MnFePtCo [Imm2] by PBEsol → formation energy -0.1 eV/atom
In5Al2P5As2 [Imm2] by PBEsol → formation energy -0.3 eV/atom
CoTeCl [C2/m] by RPA@r²SCAN → formation energy -0.5 eV/atom
Hf4Ta4TeSe3 [I4mm] by LDA → formation energy -0.7 eV/atom
BaSrSn<sub>2</sub>Se<sub>4</sub> [P2/m] by HSE06 (remark: doubtful: it includes the strain energy of another functional's geometry) → formation energy -1.3 eV/atom
ZrTiSi [P4/nmm] by MACE-MPA-0 (machine-learned potential) → formation energy -0.5 eV/atom
Hf<sub>2</sub>V<sub>2</sub>SiGe [Cmmm] by MS1 (remark: doubtful: it includes the strain energy of another functional's geometry) → formation energy -0.7 eV/atom
Y<sub>3</sub>Co<sub>4</sub>As<sub>4</sub> [Immm] by optB88-vdW (remark: doubtful: it includes the strain energy of another functional's geometry) → formation energy -0.8 eV/atom
PtNiCuAl [Pmmm] by RPA@r²SCAN → formation energy -0.6 eV/atom
SbPS [P4/nmm] by rVV10 → formation energy 0.1 eV/atom
Pb4HgS5 [R-3m] by PBEsol → formation energy -0.4 eV/atom
Hf<sub>9</sub>Cd<sub>3</sub>CN<sub>2</sub> [P-3m1] by r2SCAN → formation energy -0.7 eV/atom